Simulation summary

Task: estimate the r2SCAN meta-GGA result for the N_{Se}-V_{Se} associate in zinc-blende ZnSe (#216) (in the q = -1 charge state).
Answer: Q_Zn (Bader, single atom at r = 1.6 Å from the defect centre) 0.88 e, Zn Bader charge averaged over 2 atoms located 2.8 Å from the center of the defect 0.92 e, Zn Bader charge averaged over 2 atoms located 2.9 Å from the center of the defect 0.57 e, Se Bader charge averaged over 2 atoms located 3.2 Å from the center of the defect -0.82 e, Q_Zn (Bader, single atom at r = 3.7 Å from the defect centre) 0.53 e and Q_Zn (Bader, single atom at r = 3.9 Å from the defect centre) 0.90 e

Q: What does r2SCAN meta-GGA give for vacancy-assisted Zn migration in tantalum boride TaB2 (#191) (Ta-site substitutional–vacancy pair, vacancy also on the Ta site)?
A: The Bader charge on Zn at the saddle point is 0.56 e, the local magnetic moment on Zn in the transition state is 0.05 μ_B, the saddle-point relaxation volume is 3.0 Å³, the d_min(Zn-B) at the TS is 2.18 Å and the d_min(Zn-Ta) at the TS is 2.52 Å.

Q: What does r2SCAN meta-GGA give for vacancy-assisted Zn migration in tantalum nitride TaN (#187) (N-site substitutional–vacancy pair, vacancy also on the N site)?
A: The Bader charge of Zn in the lowest-energy configuration is -0.92 e, the magnetic moment of Zn in the lowest-energy state is 0.09 μ_B, the ground-state relaxation volume is 12.0 Å³, the closest Zn-Ta contact in the lowest-energy structure is 2.31 Å and the closest Zn-N contact in the lowest-energy structure is 2.92 Å.

Task: estimate the r2SCAN meta-GGA result for vacancy-assisted Zn migration in NbAl3 intermetallic (#139) (Al-site substitutional–vacancy pair, vacancy also on the Al site).
Answer: Bader charge on Zn at the saddle point -0.44 e, local magnetic moment on Zn in the transition state 0 μ_B, saddle-point relaxation volume -0.3 Å³, d_min(Zn-Al) at the TS 2.56 Å and d_min(Zn-Nb) at the TS 2.65 Å

Q: What does r2SCAN meta-GGA give for an extra Zn atom in amorphous TiB2 (relaxed from the largest voids, mean over sites) (remark: a learned potential made the glass)?
A: The electrons lost by Zn at the lowest-barrier hop's transition state (Bader analysis) is 0.13 e, the volume of the Bader basin of Zn at the easiest hop's saddle is 12.3 Å³, the magnetic moment of Zn at the saddle point of the jump with the lowest migration barrier is 0 μ_B and the nearest-neighbor distance of Zn at the saddle point of the lowest-barrier hop is 2.04 Å.

Q: What does r2SCAN on r2SCAN+rVV10 geometries give for a surface Zn atom (bonded to 4 O; 1.3 Å below the adsorbate-free surface's top heavy atom; Zn-O 1.96 to 2.02 Å; one of 2 alike) beside the adsorbed product of the step O-H* + O-GaMe2* → (O)2GaMe* + CH4 (earlier: GaMe3 binds at O-H and loses Me as CH4) on hydroxylated (0001) slab of wurtzite ZnO (bridging OH: 5.6 nm⁻²) (at a coverage of 0.92/nm²) (remark: the slab has an unscreened polarization field; the product may have lower forms)?
A: The ground-state Bader charge of Zn is 1.30 e, the Bader atomic charge q(Zn) in the core-hole final state, hole charge counted is 1.88 e and the initial-state Zn 2p3/2 CLS range over like atoms (max − min) is 0.08 eV.

Task: estimate the r2SCAN on r2SCAN+rVV10 geometries result for a Zn atom (bonded to 3 Rh of the surface) of the adsorbed product of the step ZnEt* → Zn* + Et* (earlier: ZnEt2 dissociates at its bond to Et) on clean Rh(111) (at a coverage of 1.01/nm²) (remark: the product may have lower forms).
Answer: ground-state Bader charge of Zn 0.29 e, Bader atomic charge q(Zn) in the core-hole final state, hole charge counted 0.47 e and Bader electron gain ΔN of the adsorbate in response to core ionization (overestimates the transferred charge) 0.81